Calculated properties

## PdNiGeSi in Pmn2₁, No. 31, (100) slab, 10.0 Å film
DFT (PBE) results
DOS near EF (about ±0.2 eV): 0.401 states/eV per atom

## PdCd₃ in Pm-3m, No. 221, (111) slab, 4.8 Å film
vdW-DF-cx results
remark: doubtful
DOS near EF (about ±0.2 eV): 0.312 states/eV per atom

## PTaC₂ in R3m, No. 160
DFT (PBEsol) results
cell volume per atom: 11.5 A^3/atom

## WMo₂VS₈ in Pmm2, No. 25, neutral antisite vanadium on the Mo sublattice (site 2 of 2), 24-atom cell
PBE+D3(BJ) results
average nearest-neighbor outward relaxation at the defect site: -0.048 Å
largest displacement of a host atom: 0.049 Å

## brookite (titanium(IV) oxide), (010) slab, 4.6 Å film
DFT (PBEsol) results
VBM depth below vacuum: 8.09 eV
experiment: TiO2 (anatase, I41/amd): ionisation energy = 7.3 eV (valence band maximum relative to vacuum)

## A-gadolinium sesquioxide, (0001) slab, 11.7 Å film
DFT (PBEsol) results
average nearest-neighbor distance: 2.300 Å
geometric slab thickness excluding atomic radii: 10.01 Å
shortest interatomic distance: 2.229 Å

## CdZnTeSe in Pmm2, No. 25
Stillinger-Weber (force field) results
mixing enthalpy with respect to P-4m2 CdZnTe₂ and P-4m2 CdZnSe₂: 15.75 meV atom⁻¹

## orthorhombic magnesium silicon nitride in Pna2₁, No. 33, B incorporated on the Si sublattice (BSi), 25% B
DFT (PBE) results
total spin moment per cell: 1 Bohr magnetons
largest on-site spin moment: 0.155 Bohr magnetons

## PtCu₃ in C2/m, No. 12, (010) slab, 5.4 Å film
DFT (PBEsol) results
E_vac − EF: 4.67 eV

## SnGe3 in P63mc, Al substituting for Sn, 12.5% Al
DFT (PBEsol) results
DOS near EF (about ±0.4 eV): 0.120 states/eV per atom

## In₂GaAlN₄ in P3m1, No. 156, (11-20) slab, 6.7 Å film
HSE06@PBE results
theoretical direct band gap: 1.775 eV

## cadmium orthosilicate in Pbam, No. 55, (010) slab, 9.7 Å film
DFT-LDA results
VBM depth below vacuum: 5.54 eV

## PtPdNi2 in Pmmm, (110) surface, 4.3 Å film
DFT-LDA results
net magnetic moment μ: 0.54 μ_B/atom

## Pd₄Te₇S in R3, No. 146
DFT (PBE) results
cell volume per atom: 24.2 A^3/atom

## TiNbC2 in R-3m, (11-20) surface, 4.6 Å film
rSCAN results
remark: doubtful: it includes the strain energy of another functional's geometry
surface energy σ: 3.72 J/m²

## Hg₂ZnSeTe₂ in Imm2, No. 44, neutral antisite Se on the Hg sublattice (SeHg) (next to 4 Te), 30-atom cell
DFT (PBEsol) results
average nearest-neighbor outward relaxation at the defect site: 0.020 Å
largest displacement of a host atom: 0.321 Å